DFT results

## barium gold germanide (Ba$_2$Au$_5$Ge$_3$) [P$\bar{4}$m2], neutral Au vacancy (V$_{Au}$) (site 3 of 4), periodic cell with 30 atoms
HSE06 results
density of states within about 0.4 eV of the Fermi level: 0.321 states/eV per atom

## Sb4 Sc5 Se1 [I4/m]
PBEsol results
density of states within about 0.4 eV of the Fermi level: 0.306 states/eV per atom

## Ba1 Mo1 O6 Sb1 [P312], neutral native Ba interstitial (Ba$_{i}$), periodic cell with 27 atoms
rVV10 results
density of states within about 0.4 eV of the Fermi level: 0.300 states/eV per atom

## Sr-Mg-Pd-Ag compound SrMgPdAg [R3m], Pt-for-Pd substitution (Pt$_{Pd}$), 1-in-8 replacement
r²SCAN+rVV10 results
density of states within about 0.4 eV of the Fermi level: 0.355 states/eV per atom

## MoNi6Al [P4/mmm], neutral Mo-on-Al antisite, 32-atom cell
BEEF-vdW results
density of states within about 0.4 eV of the Fermi level: 1.005 states/eV per atom

## tungsten phosphide (WP$_2$) [Cmc2$_1$], Li-for-W substitution (Li$_{W}$), 1-in-12 replacement
vdW-DF-cx results
density of states within about 0.4 eV of the Fermi level: 0.223 states/eV per atom

## lanthanum chromium selenide (LaCr$_4$Se$_8$) [R$\bar{3}$m]
LDA results
density of states within about 0.4 eV of the Fermi level: 0.489 states/eV per atom
spin polarisation near the Fermi level: 77.74 %
largest spin moment on one atom: 2.787 μB

## Pt3 S3 Se5 Ti1 [Cm], neutral antisite S on the Se sublattice (S$_{Se}$) (site 2 of 5), periodic cell with 24 atoms
rVV10 results
density of states within about 0.4 eV of the Fermi level: 0.220 states/eV per atom